Simulation summary

We ran HISS on the (001) surface of CdSe in P42/mnm (8.6 Å film) (remark: doubtful: it includes the strain energy of another functional's geometry) and found that its E_surf is 0.37 J m-2.
We ran r2SCAN+SOC on a (1 1 0)-oriented surface of InZnY2 in Fm-3m, cubic (10.3 Å film) and found that its E_surf is 1.08 J m-2.
When a (1 0 0)-oriented surface of SnSe3 in P2_1/m, monoclinic (11.1 Å film) is calculated with DFT-LDA (remark: doubtful: it includes the strain energy of another functional's geometry), the E_surf is 0.26 J m-2.
When the (10-10) surface of CaZnGe in P-62m (17.9 Å film) is calculated with BEEF-vdW (remark: doubtful: it includes the strain energy of another functional's geometry), the E_surf is 0.95 J m-2.
We ran HSE06 hybrid DFT on a (0 1 0)-oriented surface of BiCuSrSe3 in P2_1/m, monoclinic (4.1 Å film) and found that its E_surf is 0.36 J m-2.
When a (11-20)-oriented surface of Cd4MgTe5 in R3m, rhombohedral (6.9 Å film) is calculated with HSE06 hybrid DFT, the E_surf is 0.28 J m-2.
We ran HSE06 hybrid DFT on a (1 0 0)-oriented surface of In4SbTe3 in I4/mmm, tetragonal (12.3 Å film) (remark: doubtful: it includes the strain energy of another functional's geometry) and found that its E_surf is 0.20 J m-2.
We ran HSE06 hybrid DFT on a (1 1 0)-oriented surface of AgZrMg in P4/nmm, tetragonal (11.6 Å film) (remark: doubtful: it includes the strain energy of another functional's geometry) and found that its E_surf is 1.42 J m-2.
We ran r2SCAN+D3(BJ)-ATM on a (0 1 0)-oriented surface of SrBaGe2 in Pmc2_1, orthorhombic (12.5 Å film) and found that its E_surf is 0.82 J m-2.
When a (1 0 0)-oriented surface of Ga5PSb4 in Imm2, orthorhombic (6.3 Å film) is calculated with HSE06 hybrid DFT (remark: doubtful: it includes the strain energy of another functional's geometry), the E_surf is 0.58 J m-2.
We ran SevenNet-0 (machine-learned potential) on the (100) surface of Ir5Pt in Cmmm (7.7 Å film) and found that its E_surf is 2.41 J m-2.
We ran MS-PBEl on a (10-10)-oriented surface of Sc2As in P-62m, hexagonal (6.3 Å film) and found that its E_surf is 1.06 J m-2.
When a (1 0 0)-oriented surface of NbMnO4 in I-4m2, tetragonal (5.8 Å film) is calculated with DFT (PBEsol), the E_surf is 0.74 J m-2.
We ran PET-OMAD-S+D3(BJ) (machine-learned potential) on a (0 1 0)-oriented surface of Ti2HfMg3N6 in C2/m, monoclinic (13.8 Å film) and found that its E_surf is 3.27 J m-2.
We ran DFT (PBEsol) on a (10-10)-oriented surface of Ga3As2Sb in P31m, trigonal (6.2 Å film) and found that its E_surf is 0.57 J m-2.
We ran DFT (PBEsol) on a (1 0 0)-oriented surface of AlIn2N2As in Imm2, orthorhombic (5.5 Å film) and found that its E_surf is 1.06 J m-2.
When a (11-20)-oriented surface of Y2CF2 in P-3m1, trigonal (10.9 Å film) is calculated with HSE06 hybrid DFT, the E_surf is 1.53 J m-2.
We ran HSE06 hybrid DFT on a (0 0 1)-oriented surface of Ni4SrP2 in P4_2/mnm, tetragonal (7.0 Å film) (remark: doubtful: it includes the strain energy of another functional's geometry) and found that its E_surf is 1.39 J m-2.
When a (1 0 0)-oriented surface of AlZnCa6 in I4/mmm, tetragonal (13.2 Å film) is calculated with r2SCAN+rVV10 (remark: doubtful: it includes the strain energy of another functional's geometry), the E_surf is 0.67 J m-2.
We ran r2SCAN meta-GGA on a (11-20)-oriented surface of Ga2InBAs4 in R3m, rhombohedral (9.8 Å film) and found that its E_surf is 0.41 J m-2.
When a (0 0 1)-oriented surface of Ga4NiCa in Pmma, orthorhombic (6.8 Å film) is calculated with r2SCAN meta-GGA, the E_surf is 0.80 J m-2.
When a (0 0 1)-oriented surface of GaRh5Y6 in Immm, orthorhombic (21.7 Å film) is calculated with HSE06 hybrid DFT (remark: doubtful: it includes the strain energy of another functional's geometry), the E_surf is 1.25 J m-2.
We ran HSE12s on a (1 0 0)-oriented surface of NbTa2TiC4 in I-4m2, tetragonal (11.0 Å film) (remark: doubtful: it includes the strain energy of another functional's geometry) and found that its E_surf is 1.83 J m-2.
We ran DFT (PBEsol) on a (11-20)-oriented surface of NiRu3Mo2 in P3m1, trigonal (6.8 Å film) and found that its E_surf is 3.07 J m-2.
When a (1 1 0)-oriented surface of Ga4PtIr3 in P4/mmm, tetragonal (6.2 Å film) is calculated with r2SCAN meta-GGA, the E_surf is 1.66 J m-2.
When a (1 0 0)-oriented surface of CuAgCo2 in I4/mmm, tetragonal (8.9 Å film) is calculated with EAM (force field), the E_surf is 1.49 J m-2.
We ran WC on a (0 1 0)-oriented surface of MgLiCl2Br in P2_1/m, monoclinic (9.4 Å film) (remark: doubtful: it includes the strain energy of another functional's geometry) and found that its E_surf is 0.32 J m-2.
When the (110) surface of Sc5Ru4In in P4/mmm (4.5 Å film) is calculated with r2SCAN+D3(BJ)-ATM, the E_surf is 1.95 J m-2.
We ran PET-MAD-S 1.6 (machine-learned potential) on a (0 0 1)-oriented surface of simple cubic Po (9.9 Å film) and found that its E_surf is 0.11 J m-2.
We ran DFT (PBEsol) on a (1 1 0)-oriented surface of AuRu2Y3 in P4/mmm, tetragonal (12.0 Å film) and found that its E_surf is 1.49 J m-2.
When a (1 0 0)-oriented surface of NiPt2Ta in Pmmn, orthorhombic (6.6 Å film) is calculated with SG4 (remark: doubtful: it includes the strain energy of another functional's geometry), the E_surf is 2.38 J m-2.
We ran r2SCAN+rVV10 on a (11-20)-oriented surface of PbMgSe2 in R3m, rhombohedral (6.0 Å film) and found that its E_surf is 0.55 J m-2.